Simulation summary

Within DFT-HSE06, the nitrogen-chlorine pair (NO–ClO) in monoclinic zirconia [P2$_{1}$/c] (charge +3, spin 1/2, on the O site with 3 Zr at a mean 2.09 Å and the O site with 3 Zr at a mean 2.09 Å, about C1 symmetry, nucleus: O with 3 Zr at 2.09 to 2.19 Å, 2.68 Å from the atom with the most spin) is found to have a ¹⁷O isotropic hyperfine coupling constant of -2.54 MHz, a uniaxial hyperfine constant b of the oxygen-17 nucleus (A∥ = a + 2b) of -3.61 MHz, a ¹⁷O C$_{Q}$ of 0.82 MHz, an asymmetry parameter η of 0.63, a Voronoi atomic spin population ρ of 0.022 electrons and a site-projected net spin of p character (PAW sphere) of 0.017 electrons. The vacancy-silicon pair (VO–SiHf) in hafnium oxide [Pca2$_{1}$] (charge -3, spin 1/2, on the O site with 3 Hf at a mean 2.10 Å, about C1 symmetry, nucleus: O with 3 Hf at 2.06 to 2.11 Å, 2.93 Å from the atom with the most spin) was studied in PBEsol on HSE06 geometries (remark: the electron may be partly the host's own), where its ¹⁷O isotropic hyperfine coupling constant equals -14.1 MHz, its uniaxial hyperfine constant b of the oxygen-17 nucleus (A∥ = a + 2b) equals -1.30 MHz and its Voronoi atomic spin population ρ equals 0.021 electrons. Within DFT-HSE06, the germanium-chlorine pair (GeAl–ClO) in α-alumina (charge +1, spin 1/2, about C1 symmetry, nucleus: O with 3 Al at 1.86 to 1.97 Å and 1 Ge at 2.21 Å, 2.21 Å from the atom with the most spin) (remark: this charge is never the stable one) is found to have a ¹⁷O isotropic hyperfine coupling constant of -33.4 MHz, a uniaxial hyperfine constant b of the oxygen-17 nucleus (A∥ = a + 2b) of -8.44 MHz, a Voronoi atomic spin population ρ of 0.051 electrons, a s-projected spin magnetization within the atom's PAW sphere of 0.004 electrons and a site-projected net spin of p character (PAW sphere) of 0.039 electrons. Within PBEsol on HSE06 geometries, substitutional technetium on the titanium site (TcTi) in rutile (titanium dioxide) (charge -1, spin 1, about D2h symmetry, nucleus: O with 2 Ti at 1.94 to 1.95 Å and 1 Tc at 2.00 Å, 2.0 Å from the atom with the most spin, mean of 2 alike) is found to have a ¹⁷O isotropic hyperfine coupling constant of 3.31 MHz, a uniaxial hyperfine constant b of the oxygen-17 nucleus (A∥ = a + 2b) of 2.03 MHz, a ¹⁷O C$_{Q}$ of -2.15 MHz and a Voronoi atomic spin population ρ of 0.073 electrons. Ga on Hf's site next to Sc on Hf's site in HfZrO4 [Pc] (polar orthorhombic phase, Hf and Zr in alternate (001) planes, charge -1, spin 1/2, about C1 symmetry, nucleus: O with 1 Ga at 2.00 Å, 1 Zr at 2.34 Å and 1 Sc at 2.41 Å, with the most spin) was studied in PBEsol on HSE06 geometries (remark: this charge is never the stable one), where its ¹⁷O isotropic hyperfine coupling constant equals -25.7 MHz, its uniaxial hyperfine constant b of the oxygen-17 nucleus (A∥ = a + 2b) equals -90.3 MHz, its ¹⁷O C$_{Q}$ equals -8.62 MHz and its Voronoi atomic spin population ρ equals 0.610 electrons. Within DD-PBE0 on HSE06 geometries, the copper-aluminum pair (CuZn–AlZn) in zincite (zinc oxide) (charge +1, spin 1/2, about Cs symmetry, nucleus: O with 4 Zn at 1.97 to 1.98 Å, 4.98 Å from the atom with the most spin) is found to have a ¹⁷O isotropic hyperfine coupling constant of -1.20 MHz, a uniaxial hyperfine constant b of the oxygen-17 nucleus (A∥ = a + 2b) of -0.61 MHz, a ¹⁷O C$_{Q}$ of -0.31 MHz and a Voronoi atomic spin population ρ of 0.003 electrons. The hydrogen-fluorine pair (H$_\text{i}$–F$_\text{O}$) in cubic yttrium oxide (charge -1, spin 1/2, about C1 symmetry, nucleus: O with 4 Y at 2.22 to 2.28 Å, 4.02 Å from the atom with the most spin) was studied in PBEsol on HSE06 geometries, where its ¹⁷O isotropic hyperfine coupling constant equals -13.1 MHz, its uniaxial hyperfine constant b of the oxygen-17 nucleus (A∥ = a + 2b) equals -2.97 MHz, its ¹⁷O C$_{Q}$ equals -0.81 MHz and its Voronoi atomic spin population ρ equals 0.059 electrons. Within PBEsol on HSE06 geometries, the lithium-iron pair (LiGa–FeGa) in monoclinic gallium oxide (charge -1, spin 2, on the Ga site with 4 O at a mean 1.84 Å and the Ga site with 6 O at a mean 2.00 Å, about C1 symmetry, nucleus: O with 3 Ga at 1.86 to 2.07 Å and 1 Fe at 2.12 Å, 2.12 Å from the atom with the most spin) is found to have a ¹⁷O isotropic hyperfine coupling constant of -11.2 MHz, a uniaxial hyperfine constant b of the oxygen-17 nucleus (A∥ = a + 2b) of -2.90 MHz, a ¹⁷O C$_{Q}$ of -2.29 MHz and a Voronoi atomic spin population ρ of 0.068 electrons.